Simulation summary

GGA-PBEsol run on 6-atom Mg cluster on Si(100)-(2×1):H with one H on each dimer atom, most favorable adsorption geometry found, cluster unreacted with the surface (remark: the same calculation in r2SCAN+rVV10 missed its lab check; includes a change of depth between the clusters; a larger cell may hold a lower, longer shape; rests on an intact structure that is metastable against reacting with the surface) finished: energy to split into adsorbed clusters of 4 and 2 atoms = -0.11 eV, energy to split into adsorbed clusters of 3 and 3 atoms = 0.07 eV